DFT results

With DFT (PBEsol), we obtain for tetragonal V$_{2}$SiO$_{5}$ (space group I4$_{1}$/amd, #141) (-4.5% uniaxial strain along [001], other dimensions held) (remark: doubtful: two programs disagree under PBEsol) an energy relative to the unstrained cell of 17.33 meV/atom.
With SCAN, we obtain for SrCO3 (space group R3m) (+0.75% uniaxial strain along [0001]) an energy relative to the unstrained cell of -0.043 meV/atom and a uniaxial stress, positive in tension of 0.309 GPa.